Simulation summary

| compound | space group | case | functional | remark | result |
|---|---|---|---|---|---|
| single CuInP2S6-type layer of CuYP2S6 | - | uniform polarization reversal at fixed lattice, starting with the dipole pointing up, s is the path length over all atoms | r2SCAN+rVV10 | not checked against measurements | electric potential of the vacuum above relative to the vacuum below at s = 0.29 Å 0.42 V; electric potential of the vacuum above relative to the vacuum below at s = 0.58 Å 0.33 V; electric potential of the vacuum above relative to the vacuum below at s = 0.9 Å 0.20 V; electric potential of the vacuum above relative to the vacuum below at s = 1.2 Å 0.08 V; electric potential of the vacuum above relative to the vacuum below at s = 1.51 Å 0.00 V |
| wurtzite GaN | P63mc | Fe on Ga's site next to Mg on Ga's site, charge -1, spin 5/2, about Cs symmetry, nucleus: Ga with 4 N at 1.91 to 1.96 Å, 3.21 Å from the atom with the most spin, mean of 2 alike | DFT-HSE06 | - | nuclear quadrupole coupling constant (NQCC) of gallium-69 -11.1 MHz; η 0.05; ∫(ρ↑ − ρ↓) dV over the atom's Voronoi cell 0.008 electrons; s-orbital spin population in the atom's PAW sphere 0.002 electrons; PAW-sphere p spin population of the atom 0.004 electrons; d contribution to the site's PAW-sphere spin magnetisation 0.003 electrons |